First-principles data

Calculations on cubic AlF3 with DFT-r2SCAN yield a calculated density of 2.99 g/cm³ and an E_hull (compound itself excluded from the hull) of 9 meV/atom. As measured, AlF3 (R-3c) has a density of 3.07 g/cm³ (288 to 298 K).